Relaxed structures from a DFT study of interstitial O near the interface of amorphous Al2O3 on amorphous InGa3Zn2O8

They can include metastable forms and reference structures, such as a clean host or a free molecule. Learned potentials proposed many of the starting structures, and made any amorphous part.

A periodic cell (Al52Ga30In10O159Zn20, charge +2, net moment 2 μB), relaxed in HSE06:
271
Lattice="11 0 0 0 11 0 0 0 25.3497" pbc="T T T"
Ga 8.316 3.983 0.246
O 7.854 9.375 0.192
O 0.272 9.925 0.276
In 2.512 3.912 0.397
O 5.553 7.191 0.546
Zn 7.499 0.305 0.639
Zn 3.571 0.712 0.699
Ga 5.522 5.256 0.919
Ga 3.457 7.358 0.934
Ga 9.574 9.111 0.912
O 3.671 5.483 1.089
O 8.943 5.547 1.069
O 1.532 7.747 1.143
O 5.813 3.226 1.169
In 10.992 6.226 1.236
O 8.979 2.91 1.586
O 0.34 1.027 1.745
O 2.974 2.338 1.677
Zn 10.927 2.909 1.682
O 3.278 10.137 1.74
Zn 1.438 9.697 1.893
O 8.988 10.561 2.118
O 6.293 0.387 2.176
O 0.739 4.517 2.336
O 9.888 7.825 2.311
Ga 6.062 2.131 2.59
O 6.002 5.567 2.731
Zn 8.305 6.452 2.721
O 3.964 7.832 2.703
O 7.243 8.049 2.997
Ga 10.29 0.395 3.135
Zn 8.694 3.709 3.279
Ga 5.631 7.333 3.316
Ga 3.868 9.928 3.444
In 7.307 10.043 3.448
Ga 2.84 2.055 3.463
O 0.39 9.871 3.607
O 4.67 2.591 3.829
O 7.291 2.484 3.922
Zn 4.794 4.626 3.867
O 0.955 6.768 3.853
Ga 10.714 8.113 3.955
O 2.887 0.394 4.144
Ga 1.272 4.867 4.069
Zn 2.812 7.167 4.213
O 10.024 1.879 4.257
O 8.707 5.298 4.265
O 5.442 9.771 4.367
O 1.767 2.999 4.573
O 3.124 5.254 4.635
O 8.658 10.705 4.929
O 2.979 8.931 4.966
O 5.193 7.239 5.133
Zn 1.633 10.355 5.142
Ga 8.339 1.556 5.18
Ga 5.52 2.512 5.519
O 5.939 4.315 5.581
O 10.052 8.058 5.632
Zn 10.736 2.957 5.841
O 0.553 4.758 5.821
Ga 4.612 8.851 5.927
O 6.673 1.201 6.074
In 7.842 5.041 6.172
Zn 4.828 5.881 6.391
O 8.779 2.908 6.463
In 2.471 3.893 6.49
Zn 10.801 6.405 6.609
O 4.089 2.474 6.703
In 9.182 9.62 6.703
O 0.728 10.293 6.793
O 4.555 10.443 6.952
O 7.158 9.231 7.253
Ga 6.322 10.844 7.281
O 0.992 2.523 7.443
O 9.212 5.782 7.454
O 6.336 6.035 7.641
O 1.347 7.109 7.575
O 3.659 5.101 7.718
O 4.237 8.059 7.735
Zn 1.504 0.661 7.869
Ga 0.95 8.806 7.942
O 9.005 0.327 8.041
Ga 4.484 1.93 8.401
In 8.077 2.228 8.423
O 10.161 8.901 8.498
O 6.161 1.156 8.643
Ga 3.902 9.784 8.628
Zn 2.925 6.695 8.719
In 6.191 7.856 8.738
O 3.215 0.731 8.878
Ga 5.476 4.85 8.913
O 7.142 3.99 9.053
Ga 0.381 2.792 9.189
Zn 8.792 5.14 9.19
O 2.137 9.489 9.151
O 9.661 3.254 9.524
O 4.511 3.306 9.613
O 0.35 0.926 9.733
O 5.453 9.673 9.671
Ga 9.69 10.99 9.768
O 1.567 4.048 9.86
O 4.851 6.298 9.946
Ga 9.481 7.947 9.894
O 7.766 7.365 9.959
O 9.999 6.269 10.426
Zn 2.24 0.117 10.52
Zn 6.339 0.258 10.483
O 8.245 1.029 10.487
O 2.123 6.936 10.665
Ga 3.098 3.427 10.755
O 9.779 9.503 10.972
In 0.709 5.477 11.192
O 2.333 1.889 11.429
In 9.006 2.639 11.614
Zn 7.879 6.317 11.676
O 3.071 9.851 11.706
Ga 4.466 6.33 11.758
Ga 2.262 8.259 11.949
O 3.593 4.652 12.034
O 5.463 0.837 12.102
O 10.856 3.624 12.082
O 8.116 4.452 12.146
Ga 0.794 2.013 12.402
O 6.114 6.833 12.414
O 10.264 1.067 12.71
Ga 9.872 9.101 12.783
Zn 4.575 10.154 12.861
O 3.563 7.408 13.004
O 8.508 7.849 12.979
O 0.647 8.351 12.994
O 0.705 5.655 13.29
Ga 6.175 1.823 13.423
O 1.964 0.216 13.6
O 3.019 0.778 13.606
O 8.03 2.101 13.629
Ga 6.768 8.066 13.614
O 5.969 3.618 13.723
Zn 4.108 4.139 13.778
Al 7.78 4.09 13.838
O 6.279 9.863 13.848
O 1.269 2.752 13.98
Al 0.131 4.138 13.954
Al 0.758 7.08 14.264
O 9.709 10.039 14.366
Ga 9.425 0.953 14.513
O 9.482 4.091 14.625
O 7.453 5.597 14.81
O 3.392 9.322 14.79
Al 3.77 7.556 14.923
O 5.476 1.308 15.129
O 4.183 5.694 15.074
O 5.784 7.557 15.166
O 2.101 6.837 15.319
O 10.332 7.239 15.255
Al 6.346 10.767 15.403
O 3.275 3.391 15.482
Al 5.851 5.745 15.684
Al 8.806 6.407 15.707
Al 2.251 10.23 15.708
O 10.497 1.912 15.825
Al 1.439 2.493 15.757
O 0.832 4.303 15.78
Al 2.535 5.118 15.839
Al 9.95 8.951 15.783
O 7.989 0.289 15.874
O 2.252 0.942 16.043
O 8.315 8.163 16.088
O 0.637 9.566 16.14
Al 4.772 2.661 16.167
Al 9.749 3.51 16.391
O 5.809 4.081 16.514
O 5.692 9.703 16.621
Al 6.661 8.159 16.756
O 8.097 2.805 16.956
O 8.986 5.138 16.957
O 4.006 7.637 17.074
O 6.699 6.329 17.225
Al 7.329 4.356 17.395
O 2.846 10.114 17.449
Al 7.989 1.123 17.46
O 2.589 5.23 17.592
Al 4.33 9.246 17.636
O 4.348 1.889 17.662
O 1.568 2.572 17.736
Al 2.688 1.053 17.914
Al 1.029 9.542 17.914
Al 2.834 6.876 18.15
O 10.364 3.455 18.179
O 1.441 7.908 18.338
O 10.265 9.083 18.329
O 6.592 0.532 18.366
O 9.443 0.795 18.429
Al 1.221 4.311 18.364
Al 10.975 1.796 18.522
O 6.89 8.477 18.507
O 0.981 0.215 18.57
O 0.164 5.714 18.598
Al 9.518 5.024 18.965
Al 7.295 6.762 18.965
Al 10.762 7.401 19.049
O 7.561 4.699 19.111
O 9.027 6.805 19.127
Al 5.201 1.47 19.211
O 4.651 9.308 19.4
Al 9.542 10.304 19.408
O 3.409 0.851 19.626
Al 6.47 9.941 19.568
O 3.537 6.737 19.756
O 1.938 4.245 20.075
O 6.018 6.358 20.117
O 0.547 1.917 20.224
O 6.048 2.773 20.177
O 8.07 10.223 20.279
Al 1.079 0.183 20.486
Al 6.203 4.586 20.534
O 5.639 0.325 20.606
Al 4.941 7.733 20.573
O 2.133 9.728 20.552
O 9.879 4.682 20.687
Al 3.835 10.425 20.716
Al 3.021 5.458 20.835
O 0.204 7.454 20.759
O 10.53 10.385 20.814
Al 1.379 3.024 21.25
O 6.316 8.765 21.201
O 4.437 4.523 21.352
Al 1.756 8.167 21.532
Al 6.665 1.644 21.553
Al 0.139 5.786 21.59
O 3.696 8.328 21.783
O 1.917 6.283 21.93
Al 7.669 9.634 21.907
O 8.335 2.353 21.951
O 7.25 4.854 22.018
Al 8.913 4.199 22.096
O 2.756 2.446 22.243
O 1.086 0.449 22.272
O 0.535 4.012 22.404
O 3.936 10.937 22.507
Al 4.216 3.344 22.647
Al 10.687 10.242 22.616
O 7.051 0.123 22.744
O 9.151 9.084 22.72
O 9.853 5.961 22.838
O 5.683 2.396 22.85
O 0.881 8.875 23.027
Al 2.538 0.849 23.067
O 5.085 6.477 23.15
Al 6.621 5.799 23.381
Al 4.267 7.961 23.41
Al 9.33 7.479 23.53
Al 5.416 10.861 23.512
Al 8.759 1.757 23.574
O 10.054 0.571 23.904
O 9.321 3.603 23.909
O 7.627 7.159 23.929
O 5.502 9.154 23.995
Al 0.088 4.008 24.071
O 4.107 3.494 24.402
O 2.96 8.055 24.575
O 2.143 0.584 24.715
Al 5.75 2.583 24.758
O 6.687 4.648 24.783
Al 1.122 8.431 24.768
O 5.164 0.857 24.935
O 7.56 1.944 24.863
O 0.958 5.195 25
O 10.337 7.738 24.966
Al 6.65 8.224 24.994
O 0.58 2.643 25.079
Al 0.449 0.787 25.256

A periodic cell (Al52Ga30In10O159Zn20, charge +2, net moment 2 μB), relaxed in HSE06:
271
Lattice="11 0 0 0 11 0 0 0 25.3497" pbc="T T T"
O 7.855 9.369 0.196
Ga 8.325 4.012 0.251
O 0.27 9.92 0.281
In 2.515 3.911 0.397
O 5.547 7.192 0.552
Zn 7.518 0.3 0.666
Zn 3.562 0.712 0.709
Ga 5.521 5.258 0.924
Ga 3.449 7.359 0.946
Ga 9.573 9.107 0.924
O 3.668 5.482 1.091
O 8.94 5.57 1.085
O 5.804 3.226 1.168
O 1.528 7.746 1.153
In 10.996 6.224 1.266
O 8.991 2.927 1.572
O 0.337 1.02 1.742
O 2.966 2.342 1.686
Zn 10.941 2.903 1.695
O 3.272 10.144 1.756
Zn 1.432 9.704 1.909
O 8.985 10.557 2.132
O 6.301 0.393 2.192
O 9.898 7.836 2.33
O 0.73 4.513 2.372
Ga 6.074 2.141 2.593
O 5.991 5.576 2.737
Zn 8.308 6.489 2.739
O 3.943 7.837 2.716
O 7.223 8.068 3.009
Ga 10.298 0.385 3.145
Zn 8.716 3.746 3.26
Ga 5.613 7.342 3.322
Ga 2.843 2.062 3.473
Ga 3.84 9.936 3.469
In 7.297 10.054 3.486
O 0.409 9.887 3.631
O 4.677 2.596 3.833
O 7.318 2.518 3.896
Zn 4.776 4.629 3.858
O 0.948 6.758 3.885
Ga 10.733 8.133 3.976
Ga 1.272 4.857 4.111
O 2.875 0.408 4.16
O 10.053 1.882 4.248
O 8.716 5.323 4.265
Zn 2.803 7.177 4.25
O 5.419 9.797 4.396
O 1.779 2.991 4.603
O 3.124 5.254 4.653
O 8.671 10.729 4.943
O 2.938 8.96 4.99
O 5.149 7.268 5.133
Ga 8.353 1.584 5.151
Zn 1.627 10.447 5.232
Ga 5.511 2.528 5.528
O 5.947 4.323 5.576
O 10.069 8.087 5.646
Zn 10.801 2.867 5.875
O 0.557 4.716 5.867
Ga 4.566 8.879 5.946
O 6.676 1.215 6.033
In 7.853 5.049 6.165
Zn 4.825 5.876 6.357
O 8.808 2.9 6.454
In 2.462 3.853 6.547
Zn 10.807 6.407 6.591
O 4.106 2.469 6.738
In 9.264 9.695 6.739
O 0.683 10.366 6.855
O 4.533 10.483 6.982
Ga 6.311 10.868 7.239
O 7.208 9.297 7.268
O 9.219 5.8 7.442
O 1.046 2.43 7.517
O 1.408 7.093 7.49
O 6.342 6.083 7.603
O 3.686 5.102 7.715
O 4.247 8.097 7.744
Ga 0.972 8.781 7.858
O 9.114 0.362 8.141
Zn 1.492 0.482 8.37
Ga 4.542 1.961 8.429
In 8.1 2.247 8.397
O 10.198 8.793 8.444
O 6.217 1.17 8.619
Zn 2.953 6.72 8.674
In 6.215 7.899 8.694
Ga 3.9 9.823 8.669
Ga 5.484 4.9 8.874
O 7.133 4.017 8.983
O 2.107 9.584 9.04
O 3.395 0.751 9.145
Ga 0.354 2.871 9.174
Zn 8.766 5.177 9.167
O 9.626 3.325 9.503
O 4.546 3.366 9.619
O 5.467 9.673 9.692
O 1.56 4.143 9.814
Ga 9.701 0.102 9.904
O 4.855 6.346 9.927
O 7.756 7.388 9.944
Ga 9.471 7.966 9.856
O 0.297 1.129 9.986
Zn 6.414 0.206 10.459
O 8.199 1.067 10.536
O 9.951 6.298 10.474
O 2.092 7.007 10.609
Ga 3.109 3.609 10.702
O 9.762 9.523 10.959
Zn 3.556 0.584 11.107
In 0.694 5.531 11.175
O 2.506 2.107 11.561
In 8.985 2.697 11.594
Zn 7.909 6.324 11.65
Ga 4.514 6.407 11.744
O 3.24 9.83 11.775
Ga 2.261 8.296 11.887
O 5.356 0.866 11.995
O 10.873 3.638 12.002
O 3.581 4.796 12.016
O 8.065 4.458 12.146
Ga 0.791 1.991 12.225
O 6.149 6.86 12.413
O 10.165 1.168 12.674
Ga 9.863 9.066 12.75
O 1.39 10.874 12.788
O 0.642 8.292 12.942
O 3.598 7.495 13.004
O 8.531 7.813 12.988
Zn 4.459 9.764 13.225
O 0.715 5.603 13.273
Ga 6.077 1.807 13.367
O 7.925 2.084 13.622
Ga 6.812 8.047 13.641
O 5.897 3.605 13.698
Zn 4.046 4.144 13.724
Al 7.729 4.048 13.827
O 1.202 2.635 13.908
Al 0.116 4.061 13.88
O 6.295 9.852 13.864
O 1.19 10.783 13.962
Al 0.741 7.033 14.228
O 9.683 10.031 14.319
Ga 9.383 0.977 14.467
O 9.462 4.034 14.574
O 7.437 5.572 14.794
O 3.373 9.295 14.837
Al 3.748 7.504 14.99
O 5.425 1.274 15.085
O 4.164 5.676 15.077
O 10.317 7.227 15.216
O 5.771 7.54 15.163
O 2.073 6.805 15.3
O 3.245 3.375 15.427
Al 6.348 10.777 15.415
Al 1.416 2.445 15.678
O 0.805 4.249 15.717
Al 5.84 5.716 15.671
Al 8.798 6.386 15.679
Al 9.932 8.942 15.733
Al 2.206 10.236 15.703
O 10.478 1.875 15.812
Al 2.496 5.075 15.814
O 7.989 0.28 15.867
O 2.291 0.94 15.986
Al 4.745 2.646 16.122
O 8.301 8.149 16.054
O 0.6 9.544 16.164
Al 9.76 3.494 16.356
O 5.806 4.053 16.488
O 5.674 9.687 16.607
Al 6.654 8.144 16.747
O 8.103 2.791 16.941
O 8.988 5.121 16.923
O 3.966 7.627 17.043
O 6.688 6.311 17.21
Al 7.329 4.335 17.375
O 2.824 10.108 17.434
Al 7.997 1.115 17.454
O 4.348 1.886 17.634
O 2.56 5.204 17.565
Al 4.306 9.237 17.623
O 1.559 2.546 17.706
Al 2.689 1.051 17.892
Al 1.007 9.525 17.93
Al 2.81 6.846 18.138
O 10.366 3.443 18.162
O 6.589 0.519 18.345
O 1.432 7.89 18.336
O 9.439 0.785 18.433
Al 1.211 4.279 18.367
O 10.261 9.068 18.374
Al 10.974 1.781 18.508
O 6.885 8.459 18.493
O 0.975 0.204 18.566
O 0.164 5.695 18.604
Al 9.515 5.003 18.962
Al 7.288 6.739 18.953
O 7.559 4.682 19.091
O 9.02 6.782 19.111
Al 10.752 7.384 19.057
Al 5.202 1.462 19.19
O 4.639 9.289 19.383
Al 9.533 10.298 19.422
O 3.413 0.845 19.599
Al 6.461 9.923 19.56
O 3.535 6.711 19.733
O 1.94 4.223 20.068
O 6.013 6.341 20.107
O 0.547 1.913 20.213
O 6.048 2.758 20.17
O 8.056 10.211 20.277
Al 1.069 0.178 20.487
Al 6.198 4.571 20.531
O 2.128 9.724 20.549
O 5.63 0.31 20.585
Al 4.931 7.715 20.565
O 9.871 4.669 20.687
Al 3.833 10.427 20.7
Al 3.016 5.442 20.827
O 0.193 7.446 20.765
O 10.518 10.392 20.827
O 6.304 8.749 21.186
Al 1.375 3.011 21.253
O 4.435 4.512 21.346
Al 1.748 8.16 21.536
Al 6.658 1.627 21.553
Al 0.13 5.777 21.593
O 3.685 8.3 21.778
O 1.911 6.268 21.919
Al 7.655 9.618 21.906
O 8.329 2.343 21.959
O 7.244 4.846 22.015
Al 8.906 4.189 22.098
O 2.756 2.438 22.243
O 1.083 0.45 22.271
O 0.531 4.004 22.407
O 3.932 10.925 22.495
Al 4.215 3.339 22.648
Al 10.68 10.242 22.624
O 7.029 0.106 22.731
O 9.142 9.079 22.721
O 5.68 2.39 22.848
O 9.846 5.955 22.839
O 0.875 8.872 23.031
Al 2.538 0.84 23.068
O 5.079 6.462 23.151
Al 6.619 5.794 23.381
Al 4.259 7.945 23.41
Al 9.326 7.476 23.537
Al 5.404 10.848 23.515
Al 8.758 1.758 23.587
O 10.052 0.568 23.908
O 9.318 3.601 23.915
O 7.62 7.157 23.928
O 5.495 9.141 23.991
Al 0.088 4.002 24.077
O 4.108 3.493 24.401
O 2.953 8.045 24.578
O 2.142 0.573 24.715
Al 5.748 2.568 24.762
O 6.694 4.652 24.789
Al 1.115 8.427 24.777
O 5.144 0.851 24.931
O 7.551 1.921 24.865
O 0.948 5.189 25.017
O 10.334 7.733 24.972
Al 6.647 8.222 24.999
O 0.587 2.637 25.079
Al 0.449 0.782 25.26

A periodic cell (Al52Ga30In10O159Zn20, charge +1, net moment 1 μB), relaxed in HSE06:
271
Lattice="11 0 0 0 11 0 0 0 25.3497" pbc="T T T"
O 7.851 9.361 0.194
Ga 8.332 4.014 0.26
O 0.263 9.914 0.276
In 2.515 3.906 0.404
O 5.554 7.199 0.582
Zn 7.52 0.293 0.671
Zn 3.555 0.703 0.702
Ga 5.518 5.258 0.932
Ga 9.567 9.098 0.925
Ga 3.444 7.362 0.951
O 3.665 5.485 1.084
O 8.945 5.568 1.097
O 5.79 3.214 1.172
O 1.522 7.744 1.15
In 0 6.218 1.274
O 8.997 2.921 1.571
O 0.325 1.002 1.745
O 2.957 2.329 1.687
Zn 10.948 2.889 1.698
O 3.264 10.134 1.75
Zn 1.418 9.714 1.909
O 8.976 10.551 2.129
O 6.295 0.385 2.192
O 9.894 7.83 2.331
O 0.739 4.5 2.37
Ga 6.07 2.133 2.6
O 5.98 5.569 2.748
O 3.933 7.833 2.724
Zn 8.306 6.475 2.757
O 7.224 8.056 3.029
Ga 10.279 0.379 3.16
Zn 8.737 3.718 3.278
Ga 5.606 7.339 3.33
Ga 2.841 2.053 3.478
Ga 3.827 9.915 3.466
In 7.289 10.048 3.494
O 0.402 9.882 3.632
O 4.673 2.581 3.842
O 7.322 2.507 3.89
Zn 4.782 4.616 3.883
O 0.945 6.747 3.872
Ga 10.733 8.125 3.977
Ga 1.275 4.841 4.115
O 2.867 0.393 4.152
O 10.041 1.894 4.25
O 8.706 5.303 4.275
Zn 2.798 7.167 4.269
O 5.409 9.773 4.387
O 1.782 2.982 4.609
O 3.12 5.247 4.654
O 8.69 10.727 4.923
O 2.931 8.953 5
O 5.133 7.257 5.138
Ga 8.335 1.573 5.161
Zn 1.623 10.443 5.24
Ga 5.486 2.499 5.551
O 5.933 4.295 5.593
O 10.06 8.075 5.641
Zn 10.78 2.864 5.906
O 0.547 4.707 5.864
O 6.654 1.173 6.01
Ga 4.564 8.876 5.961
In 7.838 5.031 6.18
Zn 4.81 5.872 6.372
O 8.786 2.884 6.465
In 2.443 3.846 6.574
Zn 10.797 6.398 6.599
In 9.258 9.683 6.739
O 4.081 2.456 6.755
O 0.659 10.362 6.848
O 4.529 10.48 6.986
O 7.2 9.277 7.226
Ga 6.31 10.856 7.275
O 9.217 5.775 7.443
O 1.03 2.432 7.529
O 1.41 7.09 7.466
O 6.335 6.072 7.6
O 3.669 5.107 7.723
O 4.25 8.091 7.757
Ga 0.963 8.773 7.847
O 9.069 0.342 8.134
Zn 1.485 0.468 8.386
In 8.101 2.257 8.431
O 10.193 8.771 8.441
Ga 4.522 1.956 8.453
O 6.213 1.197 8.609
Zn 2.938 6.723 8.695
In 6.229 7.891 8.693
Ga 3.906 9.825 8.689
Ga 5.484 4.902 8.897
O 7.137 4.032 9.003
O 2.106 9.575 9.015
O 3.391 0.736 9.167
Ga 0.363 2.864 9.213
Zn 8.764 5.204 9.192
O 9.633 3.341 9.508
O 4.538 3.375 9.622
O 5.533 9.704 9.622
O 1.575 4.151 9.793
Ga 9.682 0.102 9.894
O 4.87 6.355 9.939
O 7.781 7.358 9.927
Ga 9.492 7.972 9.888
O 0.28 1.103 9.953
Zn 6.401 0.242 10.473
O 8.198 1.099 10.521
O 9.974 6.3 10.492
O 2.083 7.006 10.607
Ga 3.102 3.601 10.719
O 9.773 9.539 10.961
Zn 3.493 0.557 11.172
In 0.712 5.507 11.192
O 2.494 2.111 11.561
In 9.01 2.719 11.609
Zn 7.932 6.351 11.685
O 3.345 9.743 11.671
Ga 4.521 6.424 11.761
Ga 2.257 8.309 11.889
O 5.344 0.912 11.976
O 10.928 3.585 11.995
O 3.577 4.81 12.013
O 8.08 4.476 12.159
Ga 0.817 1.835 12.323
O 6.16 6.903 12.412
O 10.069 1.209 12.718
Ga 9.936 9.135 12.771
O 1.141 10.901 12.822
O 3.575 7.474 13.025
O 8.558 7.874 12.976
O 0.656 8.266 12.95
Zn 4.415 9.736 13.24
O 0.715 5.587 13.29
Ga 6.047 1.834 13.366
Ga 6.837 8.091 13.639
O 7.88 2.119 13.659
O 5.872 3.638 13.693
Zn 4.018 4.154 13.726
O 2.037 0.004 13.752
Al 7.723 4.042 13.834
O 1.193 2.636 13.942
Al 0.108 4.036 13.854
O 6.281 9.877 13.857
Al 0.746 7.022 14.24
O 9.675 10.053 14.347
Ga 9.354 0.988 14.493
O 9.468 4.03 14.574
O 7.449 5.565 14.801
O 3.467 9.262 14.916
Al 3.759 7.488 15.005
O 5.403 1.29 15.086
O 4.17 5.676 15.09
O 10.322 7.226 15.227
O 5.796 7.538 15.16
O 2.073 6.794 15.32
O 3.236 3.39 15.434
Al 6.331 10.793 15.406
Al 2.184 10.298 15.52
Al 1.398 2.448 15.7
Al 5.849 5.718 15.664
Al 8.802 6.394 15.682
Al 9.939 8.948 15.738
O 10.469 1.876 15.847
O 0.787 4.247 15.757
Al 2.487 5.07 15.828
O 7.969 0.305 15.868
O 2.275 0.966 16.036
Al 4.736 2.66 16.122
O 8.302 8.152 16.052
O 0.621 9.561 16.076
Al 9.781 3.515 16.358
O 5.809 4.058 16.491
O 5.695 9.699 16.617
Al 6.655 8.148 16.744
O 8.999 5.136 16.932
O 8.111 2.812 16.951
O 3.994 7.609 17.058
O 6.698 6.308 17.213
Al 7.332 4.351 17.373
O 2.81 10.12 17.388
Al 7.997 1.136 17.451
O 4.347 1.901 17.636
O 2.566 5.203 17.578
Al 4.282 9.251 17.569
O 1.556 2.554 17.737
Al 1.04 9.544 17.832
Al 2.684 1.04 17.872
Al 2.809 6.853 18.128
O 10.364 3.455 18.179
O 6.592 0.538 18.346
O 1.437 7.912 18.306
O 10.263 9.076 18.289
O 9.435 0.793 18.43
Al 1.207 4.282 18.365
Al 10.974 1.784 18.502
O 6.893 8.459 18.492
O 0.964 0.192 18.561
O 0.172 5.71 18.6
Al 9.522 5.017 18.952
Al 7.294 6.744 18.951
Al 10.766 7.405 19.026
O 7.559 4.698 19.096
O 9.029 6.798 19.112
Al 5.199 1.477 19.18
O 4.634 9.302 19.353
Al 9.546 10.288 19.384
Al 6.461 9.935 19.528
O 3.407 0.854 19.591
O 3.519 6.717 19.73
O 1.928 4.227 20.077
O 6.007 6.352 20.106
O 0.538 1.899 20.215
O 6.043 2.77 20.173
O 8.065 10.203 20.25
Al 1.071 0.162 20.466
Al 6.197 4.583 20.529
Al 4.92 7.735 20.526
O 5.628 0.321 20.576
O 2.151 9.726 20.566
O 9.869 4.679 20.68
O 0.208 7.454 20.74
Al 3.842 10.447 20.677
Al 3.008 5.447 20.827
O 10.525 10.358 20.801
Al 1.365 3.004 21.249
O 6.291 8.763 21.174
O 4.429 4.521 21.353
Al 6.653 1.636 21.549
Al 1.757 8.158 21.528
Al 0.126 5.785 21.575
O 3.691 8.261 21.78
O 1.9 6.263 21.924
Al 7.653 9.622 21.879
O 8.326 2.349 21.961
O 7.244 4.85 22.018
Al 8.912 4.197 22.096
O 2.749 2.433 22.243
O 1.074 0.439 22.259
O 0.513 3.99 22.405
O 3.932 10.92 22.485
Al 4.208 3.34 22.65
Al 10.677 10.232 22.604
O 7.025 0.105 22.718
O 9.133 9.077 22.708
O 5.677 2.395 22.849
O 9.843 5.963 22.826
O 0.87 8.863 23.026
Al 2.53 0.828 23.055
O 5.069 6.43 23.223
Al 6.62 5.781 23.395
Al 4.257 7.925 23.412
Al 9.322 7.478 23.531
Al 5.403 10.835 23.506
Al 8.754 1.758 23.586
O 10.047 0.563 23.899
O 9.314 3.604 23.92
O 7.619 7.15 23.931
O 5.492 9.129 23.986
Al 0.088 3.99 24.078
O 4.101 3.481 24.405
O 2.95 8.047 24.58
O 2.135 0.563 24.706
Al 5.742 2.557 24.765
O 6.701 4.646 24.806
Al 1.11 8.423 24.773
O 5.138 0.838 24.923
O 7.546 1.91 24.865
O 0.944 5.179 25.02
O 10.328 7.728 24.969
Al 6.642 8.214 25
O 0.582 2.625 25.08
Al 0.441 0.772 25.255
